Calculated properties

1. Sr$_2$AuC [Cmcm], (001) surface plane, 12.5 Å film: DFT (r2SCAN) vacuum work function 2.9 eV
2. cinnabar CdTe [P3$_1$21], (10$\bar{1}$0) surface plane, 17.0 Å film: PBE+D3(BJ) (remark: doubtful: it includes the strain energy of another functional's geometry) surface energy 0.6 J/m²
3. KNaSe [F-43m], (110) surface, 10.3 Å film: SevenNet-0 (machine-learned potential) surface energy 0.2 J/m²
4. Ge$_3$Sn$_4$Si [Cm]: SevenNet-l3i5 (machine-learned potential) formation energy per atom 0.0 eV per atom
5. Bi2Sb2S3Te3 [Cm], sheet, 2 layers: PBEsol+D3(BJ) calculated lowest direct band-gap energy E$_{dir}$ 0.470 eV
6. MgZnSSe [R3m]: DFT-PBE volume 23 Å³/atom
7. Al$_2$GaP$_3$ [P3m1], substitutional Si impurity at the Al site (Si$_{Al}$) (site 2 of 2), 1 in 8: DFT-PBE ΔE$_{sub}$ 1.8 eV
8. Nb2WVO8 [Cmm2], (010) surface, 3.4 Å film: DFT-PBEsol (remark: not the ground state) average distance from each atom to its closest neighbor 1.936 angstrom, vertical distance between the film's topmost and bottommost nuclei 2.544 angstrom, closest atom–atom distance 1.896 angstrom
9. B2 PdAl, (110) surface plane, 8.6 Å film: MEAM (force field) surface energy 1.5 J/m²
10. infinite-layer SrFeO2 [P4/mmm], P substituting for O, 6.25% P: DFT-PBE density of states within about 0.4 eV of the Fermi energy 0.533 states/eV per atom, spin polarization near the Fermi level -53.47 %, total spin moment per cell 25.98 μB, largest single-site spin moment (m$_{max}$) 3.018 μB
11. Zr$_2$BC [R$\bar{3}$m], substitutional Hf impurity at the Zr site (Hf$_{Zr}$), 1 in 14: DFT-PBE ΔE$_{sub}$ 0.0 eV
12. Bi2O2Te [I4/mmm], (101) surface, 3.8 Å film: PBE+D4 ionization potential 4.8 eV
13. TiGeO$_4$ [Cmmm], (010) surface plane, 12.9 Å film: DFT (LDA) (remark: doubtful: it includes the strain energy of another functional's geometry) surface energy 1.2 J/m²
14. CoNiB$_2$ [Pmn2$_1$], (100) surface plane, 5.9 Å film: DFT (LDA) vacuum work function 5.5 eV
15. Li7Mg [P-6m2], Ag substituting for Mg, 1 in 6: DFT-PBE density of states within about 0.4 eV of the Fermi energy 0.447 states/eV per atom
16. Cd$_2$ZnTe$_3$ [P3m1], (11$\bar{2}$0) surface plane, 9.0 Å film: hybrid DFT (HSE06) conduction band minimum below the vacuum level 3.4 eV
17. BaSrCuO$_3$ [Imm2], (010) surface plane, 4.0 Å film: DFT-PBE surface energy 0.9 J/m²
18. WMoSi4 [Cmmm], (010) surface, 11.7 Å film: DFT-PBE density of states within about 0.2 eV of the Fermi energy 0.390 states/eV per atom
19. WSeTe [P$\bar{3}$m1], isolated sheet, 4 layers: rev-vdW-DF2 ionization potential 3.8 eV
20. Sn$_2$SSe [R$\bar{3}$m], (11$\bar{2}$0) surface plane, 8.3 Å film: DFT (r2SCAN) ionization potential 4.7 eV
21. beta-MnB: DFT (LDA) density of states within about 0.2 eV of the Fermi energy 0.441 states/eV per atom, spin polarization near the Fermi level 25.96 %, largest single-site spin moment (m$_{max}$) 1.976 μB
22. Li$_9$Al$_4$ [P$\bar{1}$], substitutional Hg impurity at the Al site (Hg$_{Al}$) (site 1 of 2), 1 in 8: PBE+D3 (remark: doubtful: it includes the strain energy of another functional's geometry) ΔE$_{sub}$ -0.3 eV
23. wurtzite SiC, (10$\bar{1}$0) surface plane, 10.7 Å film, hydrogen-capped: PET-OMat-S (machine-learned potential) surface energy referenced to the bulk and molecular H$_2$ -0.151 J/m²
24. KLaSiCO$_6$ [Pmn2$_1$]: PBE+D3(BJ) electron effective mass 0.62 mₑ